Simulation summary

cubic TlYbF3 [Pm-3m]
functional: MS1
volume: 16.9 Å³/atom

MnCo7 [Fm-3m], +1% biaxial strain in the (001) plane
functional: MEAM (force field)
volume: 11.2 Å³/atom

tetragonal La2MnPd3P4 [P-4m2]
functional: DFT-HSE06
remark: not the ground state; doubtful
volume: 18.1 Å³/atom

tetragonal Ba2HfO4 [I4/mmm]
functional: rSCAN
volume: 16.5 Å³/atom

rhombohedral NiAgCu5 [R3m], +1% biaxial strain parallel to (0001)
functional: DFT-PBEsol
volume: 12.2 Å³/atom

orthorhombic MnCo4MgAl2 [Pmmm]
functional: PET-OMat-S (machine-learned potential)
volume: 12.0 Å³/atom

orthorhombic Sc5AsS4 [Immm]
functional: r2SCAN+SOC
volume: 18.3 Å³/atom

trigonal KAlBiH [P3m1]
functional: PET-OMat-S (machine-learned potential)
volume: 27.6 Å³/atom

Hf3VO8 [R-3m]
functional: DFT-PBEsol
volume: 10.1 Å³/atom

Sn4S5Se2Te [P3m1], -2.25% uniaxial strain along [11-20]
functional: r2SCAN+D3(BJ)
volume: 24.6 Å³/atom

rhombohedral Ag2TeCl6 [R-3], +1% biaxial strain parallel to (11-20)
functional: PET-OMAD-S+D3(BJ) (machine-learned potential)
volume: 23.6 Å³/atom

tetragonal Ta5W4Mo [P4/mmm], +3% uniaxial deformation along [110]
functional: DFT-HSE06
volume: 16.8 Å³/atom

monoclinic Ga2AlPSe3 [Cm]
functional: DFT-r2SCAN
volume: 23.5 Å³/atom

tetragonal SrMnP [P4/nmm], 4.5 GPa
functional: DFT-HSE06
remark: doubtful: the cell isn't fully relaxed
volume: 20.8 Å³/atom

Fe4Ir [I4/m]
functional: PET-OMat-S (machine-learned potential)
volume: 12.4 Å³/atom

tetragonal Fr2CuCl5 [P4/mmm], +1.5% biaxial strain parallel to (001)
functional: DFT-PBEsol
volume: 33.0 Å³/atom